DFT results

DFT-PBEsol predicts that the (110) surface of inverse Heusler Mn2CoGa (F-43m) (4.0 Å film) has a net magnetization of 2.1 μB/atom.
SevenNet-l3i5 (machine-learned potential) predicts that a monoclinic NbTa₆(100) slab (C2/m) (thickness t = 15.4 Å) has a γ_surf of 2.3 J/m2.
DFT-PBEsol predicts that tetragonal SnGaCu₂La (P4/nmm) (remark: without LO-TO splitting) has a maximum zone-center phonon frequency (no LO-TO splitting) of 217 cm⁻¹.
DFT-r2SCAN predicts that Si substituting for Sb in BaZn2Sb2 (I4/mmm) (1 in 10) has an electronic density of states near the Fermi level (within about 0.4 eV) of 0.246 states/eV per atom.